First-principles data

NbTi$_{3}$C$_{3}$N (space group #221) was studied in r2SCAN, where its K$_{0}$ equals 286 GPa.